{"formula": "otherwise hydrogen-saturated 2×1 silicon (001) surface", "case": "band of the antisymmetric Si-H stretch of SiH3 bonded to Ge (2 modes per cell) at the reacting site after the step SiH4(g) → SiH3* + H* (at the two atoms of one dimer (bare Ge and bare Ge)), 2.4 nm² surface cell", "xc": "r²SCAN+rVV10", "remark": "not checked against measurements; this method's intensities are noisy on Si and Ge, and weak ones by twofold or more; the product may have lower forms", "IR intensity per cell with the field normal to the surface [km/mol]": 5.1}
{"formula": "SiO2(101) (α-cristobalite, 4.9 single silanols/nm²)", "case": "band of the Si-O stretch of OH bonded to Si (mixed with the motion of the slab's own bonds; one mode per cell) at the reacting site after the step O-HfCl3* + H2S → O-HfCl2(SH)* + HCl (earlier: HfCl4 binds at O-H and loses Cl as HCl), 1.6 nm² surface cell", "xc": "DFT-PBEsol", "remark": "not checked against measurements; the product may have lower forms; rough, from few k-points", "IR intensity per cell summed over both in-plane directions [km/mol]": 170}